| Crystal | Space group | Case | Theory | Remark | Result |
|---|---|---|---|---|---|
| Pt$_3$Ge$_2$ | Cmcm, #63 | substitutional Ta impurity at the Ge site (7-fold site), site fraction 1/12 | HSE03 | - | density of states within about 0.4 eV of the Fermi level 0.306 states/eV per atom |
| orthorhombic MgScGaSe4 | P222 | - | HSE06 hybrid DFT | - | volume 27.6 Å³ per atom |
| CoB$_2$SnO$_6$ | R$\bar{3}$, #148 | substitutional P impurity at the O site, site fraction 1/18 | r2SCAN meta-GGA | - | net spin moment of the cell 8 μB; largest spin moment on one atom 2.686 μB |
| SrPt$_3$P | C2/m, #12 | substitutional Ba impurity at the Sr site, site fraction 1/6 | r2SCAN meta-GGA | doubtful: the cells may differ in a second way, such as a distortion that only some of them made, so their differences needn't come from the stated change | substitution energy 0.31 eV |
| Sr5Ca | Pmmn | - | HSE06 hybrid DFT | - | calculated gap between filled and empty levels 0.000 eV |
| Cu$_2$BiSbS$_2$F$_4$ | Amm2, #38 | - | GGA-PBEsol | - | mean electronic relative permittivity 6.325; long-wavelength refractive index (mean over directions) 2.515 |
| SrY2Al9 | R-3m | Zr substituting for Sr, 1 in 4 | r2SCAN+SOC | - | substitution energy 0.60 eV |
| Zr$_6$NiCl$_{15}$ | Im$\bar{3}$m, #229 | substitutional Te impurity at the Cl site (site 1 of 2), site fraction 1/30 | BEEF-vdW | - | substitution energy 1.97 eV |
| Ba$_4$SbBr$_5$(010) surface | C2/m, #12 | film 9.8 angstroms in thickness | HSE06 hybrid DFT | - | calculated band gap 1.91 eV |
| Mg$_5$ZnO$_6$ | P$\bar{4}$m2, #115 | - | HSE06 hybrid DFT | - | lattice constant a 5.583 Å; lattice constant c 5.573 Å |
| Ta$_3$NbN$_4$O$_4$ | Cm, #8 | - | MACE-MPA-0 (machine-learned potential) | - | bulk modulus 199 GPa |
| CrV2WN4 | P-6m2 | neutral W-on-Cr antisite, 32-atom cell | r2SCAN meta-GGA | - | mean outward shift of the defect site's first shell of neighbours 0.028 Å; largest shift of a host atom 0.055 Å |